Calculated properties

crystal  case  functional  remark  result
substitutional C on the Si site near the SiO$_{2}$/4H-SiC(1-100) interface  0.3 Å into the 4H-SiC from interface 2, at a site bonded to 3 C + 1 O, Fermi level at the VBM of 4H-SiC, against graphite and Si  HSE06  one site in one model; not checked against measurements  defect formation energy E$_{f}$ for q = +1 5.02 eV; defect formation energy E$_{f}$ for q = 0 5.20 eV; defect formation energy E$_{f}$ for q = -1 8.80 eV; defect formation energy E$_{f}$ for q = -2 12.29 eV
HCOO(ads) on C$_{2}$H$_{5}$-precovered Ru(0001) with a C$_{2}$H$_{5}$ areal density of 4.9 × 10^14 cm⁻²  1.02 nm² cell  r2SCAN+rVV10//rev-vdW-DF2  the same calculation in rev-vdW-DF2 missed its lab check on clean surfaces; the layer has a lower arrangement that the search missed; the search may have missed a lower arrangement of the layer  formation energy E$_{f}$ with respect to gaseous H$_{2}$O, CH$_{4}$ and H$_{2}$ 0.49 eV; weakening of adsorption relative to the clean surface (positive if weaker) -0.24 eV
Rh(cyclo[CCH$_{2}$CH$_{2}$CHCHCH$_{2}$CH$_{2}$CH])(cyclopentadienyl) adsorbed on Rh(100)  -  rev-vdW-DF2  this method missed its lab check; an adsorbate's ring lies on the surface, and has nearly left its metal  formation energy referenced to solid Rh and gas-phase CH$_{4}$ and H$_{2}$ 10.42 eV
Al(CH$_{3}$CH(CH$_{2}$)CH$_{3}$)2(ads) on Ni$_{2}$Al$_{3}$(10-11) (Al termination)  -  optB88-vdW//rev-vdW-DF2  the same calculation in rev-vdW-DF2 missed its lab check  formation energy referenced to solid Al and gas-phase CH$_{4}$ and H$_{2}$ 3.69 eV